[RPBE] PtNiGe2 (Pmc21): DOS within ~0.2 eV of EF = 0.283 states/eV per atom
[MACE-MPA-0 (machine-learned potential)] rhombohedral Ga2MgP2 (R-3m): lowest zone-center optical phonon frequency (negative if imaginary) = 72.07 cm⁻¹
[WC] rhombohedral ordered Sc0.5In0.5N (R-3m): calculated energy band gap = 1.9 eV
[PBEsol+D3(BJ)] Cs2HgCl4 (P21), -1.6% biaxial strain in the (010) plane (remark: doubtful: it relaxed to a cell whose proportions differ from the given one's by over 8%): calculated direct gap Eg,dir = 2.893 eV